{"formula": "Si (silicon)", "case": "nitrogen-antimony pair (N_i–Sb_Si), charge +1, spin 1/2, about Cs symmetry, nucleus: Si with 4 Si at 2.34 to 2.36 Å, 5.7 Å from the atom with the most spin, mean of 2 alike", "xc": "PBEsol on HSE06 geometries", "remark": "sensitive to the k-mesh", "Voronoi spin population of the atom [electrons]": 0.011}
{"formula": "4H-SiC", "sg": "P63mc", "case": "Y on Si's site, 4H polytype, charge 0, spin 1/2, on the quasi-cubic site of Si, about Cs symmetry, nucleus: Y with 5 C at 2.20 to 2.91 Å, part of the defect, 2.23 Å from the atom with the most spin", "xc": "HSE06", "Voronoi spin population of the atom [electrons]": 0.085, "spin-up minus spin-down s occupation in the atom's PAW sphere [electrons]": 0.001, "atomic p spin population ρ_p (PAW sphere) [electrons]": 0.074, "d-orbital spin population in the atom's PAW sphere [electrons]": 0.108, "f-orbital spin population in the atom's PAW sphere [electrons]": 0.008}
{"formula": "monoclinic hafnium oxide", "case": "nitrogen-aluminum pair (N_O–Al_Hf), charge +3, spin 1/2, on the O site with 3 Hf at a mean 2.08 Å, about C1 symmetry, nucleus: Hf with 6 O at 2.00 to 2.24 Å and 1 N at 2.84 Å, 2.84 Å from the atom with the most spin", "xc": "DD-PBE0 on HSE06 geometries", "Voronoi spin population of the atom [electrons]": 0.012}